Computed values

Compound & Symmetry & Case & Method & Remark & Result \\
\hline
Sr3Zn11 & C2/m & neutral O interstitial, 28-atom cell & vdW-DF2 & - & density of electronic states g(E) within roughly 0.4 eV on either side of the Fermi level 0.368 states/eV per atom \\
Sc2Co3Cu2Au2 & Fmm2, no. 42 & - & DFT (LDA) & - & magnetization M 0.3 Bohr magnetons per atom \\
CaRh3Sn2 & P6mm & La substituting for Ca, 1 in 6 & DFT-r2SCAN & - & ΔE_sub -1.1 eV \\
Cd2SSe & P-1 & P substituting for S (site 1 of 2), 1 in 9 & DFT-HSE06 & - & calculated largest spacing between adjacent energy levels near the Fermi level 0.815 eV; calculated highest occupied to lowest unoccupied eigenvalue gap 0.000 eV \\
Pb2Sn2S3Se & R-3m, no. 166 & Tl-on-Pb substitution (Tl_{Pb}), 1 in 8 & optB86b-vdW & - & calculated highest occupied to lowest unoccupied eigenvalue gap 0.000 eV \\
HfZr4TiSi4 & P4/m, no. 83 & - & DFT-r2SCAN & - & a 6.961 Å; c 3.735 Å \\
Cs2Sn2Cl5I & Amm2 & Se substituting for Cl (site 1 of 3), 1 in 20 & DFT-HSE06 & doubtful & calculated largest spacing between adjacent energy levels near the Fermi level 1.365 eV \\
ZrSSe & P3m1, no. 156 & N-on-Se substitution (N_{Se}) (site 5 of 5), 1 in 15 & HSE06+D3(BJ) & doubtful: it includes the strain energy of another functional's geometry & ΔE_sub 1.4 eV \\
Mg3Ir2Cu (100) surface & Cmmm, no. 65 & 8.6 Å film & DFT-PBEsol & - & density of electronic states g(E) within roughly 0.2 eV on either side of the Fermi level 0.452 states/eV per atom \\
ScRh2PtB & P4/mmm, no. 123 & neutral Rh on the Pt site (Rh_{Pt}), 30-atom cell, from the pure elements & DFT-HSE06 & doubtful: it includes the strain energy of another functional's geometry & defect formation enthalpy ΔHf 0.1 eV \\
Ba2YS3 & C2/m, no. 12 & - & SevenNet-l3i5 (machine-learned potential) & - & formation energy per atom -2.0 eV per atom \\
InRhF6 & C2/m, no. 12 & neutral F-site vacancy (V_{F}) (site 1 of 2), 32-atom cell & rVV10 & - & calculated largest spacing between adjacent energy levels near the Fermi level 0.636 eV; calculated highest occupied to lowest unoccupied eigenvalue gap 0.636 eV \\
OsTlO3 & R-3, no. 148 & - & DFT-HSE06 & - & calculated min. direct gap 0.288 eV \\
Ba5RhAu2 (100) surface & Pbam, no. 55 & 9.0 Å film & DFT-r2SCAN & - & calculated energy gap 0.0 eV \\
ScRu2RhGa4 & R-3m, no. 166 & Sn-on-Ga substitution (Sn_{Ga}) (next to 6 Ga, 1 Rh, 4 Ru and 3 Sc), 1 in 16 & DFT-r2SCAN & - & a 4.239 Å; c 23.22 Å; mean distance between the dopant and its 14 nearest neighbours 2.995 Å; per-atom volume change ΔV/V0 3.899 % \\
FePt3Ga (010) surface & C2/c, no. 15 & 7.2 Å film & HSEsol & doubtful & density of electronic states g(E) within roughly 0.2 eV on either side of the Fermi level 0.353 states/eV per atom; near-EF spin polarization -27.79 % \\
K3BAs2 & C2/c & (110) surface, 12.6 Å film & HLE16 & - & E_vac − E_VBM 3.4 eV \\
Ca2HgBr6 & C2/m, no. 12 & two-dimensional crystal, 1 layer & DFT (LDA) & - & calculated energy gap 2.4 eV \\
HgTlCl & - & slab cut parallel to the (100) plane, about 9 Å thick (on the ordered crystal's own axes) & DFT-r2SCAN & - & conduction band minimum below the vacuum level 3.5 eV \\
BaCaPt2Ga2 & P-3m1 & Mg substituting for Ca, 1 in 4 & DFT-PBEsol & - & density of electronic states g(E) within roughly 0.4 eV on either side of the Fermi level 0.580 states/eV per atom \\
Sr2Bi3 & Pnna, no. 52 & - & DFT-r2SCAN & - & calculated energy gap 0.0 eV \\
Sr2IrO3 & - & slab cut parallel to the (100) plane, about 7 Å thick (on the ordered crystal's own axes), with Rh for the outermost Ir & DFT-HSE06 & doubtful: this k-mesh is coarse for a metal & work function Φ 2.0 eV \\
Hf3VS4Se4 & Pm, no. 6 & - & r2SCAN+D3(BJ) & - & density of electronic states g(E) within roughly 0.4 eV on either side of the Fermi level 0.288 states/eV per atom; near-EF spin polarization 68.46 %; largest on-site spin moment 1.412 μ_B \\
InRhBr6 & C2, no. 5 & - & TASK & doubtful & harmonic average of the effective mass of holes over crystal directions 2.241 m_0 \\
Ga7AlN6P2 & Cm & C substituting for P (next to 1 Al and 3 Ga), 1 in 4 & DFT-PBEsol & - & ΔE_sub 1.0 eV \\
HfIrCoIn & F-43m, no. 216 & - & DFT-PBEsol & - & density of electronic states g(E) within roughly 0.4 eV on either side of the Fermi level 0.473 states/eV per atom; near-EF spin polarization 23.21 %; largest on-site spin moment 0.979 μ_B \\
Hf6TiN7 & I4/mmm, no. 139 & - & MACE-MPA-0 (machine-learned potential) & - & second-order elastic constant C44 110.4 GPa; ν_VRH 0.296 \\
BeCdZnTe3 & P3m1, no. 156 & neutral Te on the Zn site (Te_{Zn}), 24-atom cell & DFT-HSE06 & - & mean outward NN displacement Δr around the defect 0.282 Å; largest atomic shift in the host crystal 0.381 Å \\
YCoRhB2C & I-4m2 & - & OFR2 & - & calculated energy gap 0.0 eV \\
Fe3Te4 & R-3 & P substituting for Te (3-fold site), 1 in 16 & GAM & doubtful: it includes the strain energy of another functional's geometry & ΔE_sub 0.4 eV \\
La3Ru2 & R-3c & neutral La vacancy, 30-atom cell & DFT-r2SCAN & - & mean outward NN displacement Δr around the defect -0.571 Å; largest atomic shift in the host crystal 1.350 Å \\
Y2Sc4Sn3O2 (101) surface & I4/mmm, no. 139 & 4.3 Å film & optB88-vdW & - & density of electronic states g(E) within roughly 0.2 eV on either side of the Fermi level 0.976 states/eV per atom \\